At the PBEsol level, (Ga, Ta) co-doped rutile TiO2 with 3 Ga and 3 Ta on Ti sites in 8 formula units (one quasi-random cell, stress-free, space group Imm2) (remark: not checked against measurements; its symmetry isn't settled) shows a frequency of the lowest optical mode at Γ in the 24-atom cell without LO-TO splitting of 9 cm-1 and a maximum optical phonon frequency at Γ (24-atom cell, LO–TO splitting neglected) of 857 cm-1.
At the PBEsol level, rutile TiO2 with 2 Ga for Ti and 1 W for Ti in 8 formula units (lowest arrangement found, stress-free, space group C2) (remark: not checked against measurements) shows a frequency of the lowest optical mode at Γ in the 24-atom cell without LO-TO splitting of 60 cm-1 and a maximum optical phonon frequency at Γ (24-atom cell, LO–TO splitting neglected) of 861 cm-1.
According to PBEsol, rutile TiO2 with 2 Sc for Ti and 1 O vacancy in 8 formula units (lowest arrangement found, (110) film at 0% biaxial strain, space group Imm2) (remark: not checked against measurements; for one orientation of the dopants) has a frequency of the lowest optical mode at Γ in the 23-atom cell without LO-TO splitting of 110 cm-1 and a maximum optical phonon frequency at Γ (23-atom cell, LO–TO splitting neglected) of 815 cm-1.
According to PBEsol, Zn-doped rutile TiO2 with 1 Zn replacing Ti and 1 O vacancy per 16 formula units (lowest arrangement found, stress-free, space group Cm) (remark: not checked against measurements) has a frequency of the lowest optical mode at Γ in the 47-atom cell without LO-TO splitting of 52 cm-1 and a maximum optical phonon frequency at Γ (47-atom cell, LO–TO splitting neglected) of 849 cm-1.
At the PBEsol level, Zr-doped SrTiO3 perovskite (1 Zr replacing Ti per 4 f.u.) ((111) film clamped to the lattice of SrRuO3, space group P1) (remark: not checked against measurements; for one orientation of the dopants) shows a frequency of the lowest optical mode at Γ in the 20-atom cell without LO-TO splitting of 46 cm-1 and a maximum optical phonon frequency at Γ (20-atom cell, LO–TO splitting neglected) of 830 cm-1.
At the PBEsol level, PbTiO3 perovskite ((001) film at -3% biaxial strain, space group P4mm) (remark: not checked against measurements; functionals give different forms of the perovskite cell) shows a frequency of the lowest optical mode at Γ in the 20-atom cell without LO-TO splitting of 51 cm-1 and a maximum optical phonon frequency at Γ (20-atom cell, LO–TO splitting neglected) of 829 cm-1.
At the PBEsol level, (Ga, Cl) co-doped anatase TiO2 (2 Ga_Ti + 2 Cl_O in 8 f.u.) (lowest arrangement found, stress-free, space group P21) (remark: not checked against measurements; the anatase cell is probably only metastable) shows a frequency of the lowest optical mode at Γ in the 24-atom cell without LO-TO splitting of 64 cm-1 and a maximum optical phonon frequency at Γ (24-atom cell, LO–TO splitting neglected) of 861 cm-1.
According to PBEsol, anatase-phase TiO2 with 2 Dy substituted for Ti and 1 O atom removed in a cell of 16 formula units (lowest arrangement found, stress-free, space group P1) (remark: not checked against measurements; the anatase cell is probably only metastable) has a frequency of the lowest optical mode at Γ in the 47-atom cell without LO-TO splitting of 52 cm-1 and a maximum optical phonon frequency at Γ (47-atom cell, LO–TO splitting neglected) of 861 cm-1.
According to PBEsol, rutile-structured TiO2 with Sb-for-Ti and N-for-O substitutions (1 and 1, respectively, per 8-f.u. supercell) (lowest arrangement found, stress-free, space group Imm2) (remark: not checked against measurements) has a frequency of the lowest optical mode at Γ in the 24-atom cell without LO-TO splitting of 52 cm-1 and a maximum optical phonon frequency at Γ (24-atom cell, LO–TO splitting neglected) of 833 cm-1.
At the PBEsol level, TiO2 (rutile phase, 8-f.u. supercell, 1 Ti replaced with Hf) ((001) film at 0% biaxial strain, space group C2/m) (remark: not checked against measurements) shows a frequency of the lowest optical mode at Γ in the 24-atom cell without LO-TO splitting of 43 cm-1 and a maximum optical phonon frequency at Γ (24-atom cell, LO–TO splitting neglected) of 807 cm-1.
At the PBEsol level, anatase TiO2:Al,Ta (1 Al and 1 Ta at Ti sites, 16-formula-unit cell) (lowest arrangement found, stress-free, space group Pmm2) (remark: not checked against measurements) shows a frequency of the lowest optical mode at Γ in the 48-atom cell without LO-TO splitting of 68 cm-1 and a maximum optical phonon frequency at Γ (48-atom cell, LO–TO splitting neglected) of 860 cm-1.
At the PBEsol level, rutile-structured TiO2 with Y-for-Ti and F-for-O substitutions (1 and 1, respectively, per 8-f.u. supercell) (lowest arrangement found, stress-free, space group Cm) (remark: not checked against measurements) shows a frequency of the lowest optical mode at Γ in the 24-atom cell without LO-TO splitting of 51 cm-1 and a maximum optical phonon frequency at Γ (24-atom cell, LO–TO splitting neglected) of 807 cm-1.
According to PBEsol, TiO2 (rutile) ((110) film strained 50% of the way to the lattice of WO2, space group Imma) (remark: not checked against measurements) has a frequency of the lowest optical mode at Γ in the 24-atom cell without LO-TO splitting of 59 cm-1 and a maximum optical phonon frequency at Γ (24-atom cell, LO–TO splitting neglected) of 794 cm-1.
According to PBEsol, (In, Li) co-doped anatase TiO2 (1 In_Ti + 1 Li_i in 8 f.u.) (lowest arrangement found, stress-free, space group Cm) (remark: not checked against measurements) has a frequency of the lowest optical mode at Γ in the 25-atom cell without LO-TO splitting of 31 cm-1 and a maximum optical phonon frequency at Γ (25-atom cell, LO–TO splitting neglected) of 792 cm-1.
According to PBEsol, Ca-doped SrTiO3 perovskite (4 Ca replacing Sr per 8 f.u.) (one quasi-random cell, (001) film clamped to the lattice of LaNiO3, space group Pm) (remark: not checked against measurements; for one orientation of the dopants) has a frequency of the lowest optical mode at Γ in the 40-atom cell without LO-TO splitting of 32 cm-1 and a maximum optical phonon frequency at Γ (40-atom cell, LO–TO splitting neglected) of 836 cm-1.
According to PBEsol, rutile TiO2 ((111) film strained 50% of the way to the lattice of MoO2, space group C2/c) (remark: not checked against measurements) has a frequency of the lowest optical mode at Γ in the 24-atom cell without LO-TO splitting of 51 cm-1 and a maximum optical phonon frequency at Γ (24-atom cell, LO–TO splitting neglected) of 783 cm-1.
At the PBEsol level, LaScO3 perovskite ((001) film at +1% biaxial strain, space group P21/m) (remark: not checked against measurements) shows a frequency of the lowest optical mode at Γ in the 20-atom cell without LO-TO splitting of 89 cm-1 and a maximum optical phonon frequency at Γ (20-atom cell, LO–TO splitting neglected) of 650 cm-1.
At the PBEsol level, a periodic stack of TiO2 and SiO2 (001) layers sharing one rutile lattice (1 and 3 cation planes in turn, stress-free, space group Cmmm) (remark: not checked against measurements) shows a frequency of the lowest optical mode at Γ in the 12-atom cell without LO-TO splitting of 136 cm-1 and a maximum optical phonon frequency at Γ (12-atom cell, LO–TO splitting neglected) of 895 cm-1.
At the PBEsol level, a (001)-oriented rock-salt MgO/CaO superlattice (2 and 2 cation planes in turn, stress-free, space group P4/nmm) (remark: not checked against measurements) shows a frequency of the lowest optical mode at Γ in the 16-atom cell without LO-TO splitting of 124 cm-1 and a maximum optical phonon frequency at Γ (16-atom cell, LO–TO splitting neglected) of 596 cm-1.
According to PBEsol, BaZrO3 perovskite ((110) film at -2% biaxial strain, space group Imma) (remark: not checked against measurements) has a frequency of the lowest optical mode at Γ in the 20-atom cell without LO-TO splitting of 56 cm-1 and a maximum optical phonon frequency at Γ (20-atom cell, LO–TO splitting neglected) of 808 cm-1.
According to PBEsol, perovskite CaTiO3 with 2 Y for Ca and 2 Al for Ti in 8 formula units (one quasi-random cell, stress-free, space group P1) (remark: not checked against measurements) has a frequency of the lowest optical mode at Γ in the 40-atom cell without LO-TO splitting of 96 cm-1 and a maximum optical phonon frequency at Γ (40-atom cell, LO–TO splitting neglected) of 791 cm-1.
According to PBEsol, TiO2 (rutile phase, 8-f.u. supercell, 7 Ti replaced with Sn) (one quasi-random cell, stress-free, space group Immm) (remark: not checked against measurements) has a frequency of the lowest optical mode at Γ in the 24-atom cell without LO-TO splitting of 92 cm-1 and a maximum optical phonon frequency at Γ (24-atom cell, LO–TO splitting neglected) of 741 cm-1.
According to PBEsol, anatase TiO2:Ga,Ta (4 Ga and 4 Ta at Ti sites, 8-formula-unit cell) (lowest arrangement found, stress-free, space group P2/c) (remark: not checked against measurements) has a frequency of the lowest optical mode at Γ in the 24-atom cell without LO-TO splitting of 49 cm-1 and a maximum optical phonon frequency at Γ (24-atom cell, LO–TO splitting neglected) of 852 cm-1.
According to PBEsol, Ga-doped rutile TiO2 with 2 Ga replacing Ti and 1 O vacancy per 12 formula units (lowest arrangement found, stress-free, space group Pmm2) (remark: not checked against measurements; its symmetry isn't settled) has a frequency of the lowest optical mode at Γ in the 35-atom cell without LO-TO splitting of 13 cm-1 and a maximum optical phonon frequency at Γ (35-atom cell, LO–TO splitting neglected) of 810 cm-1.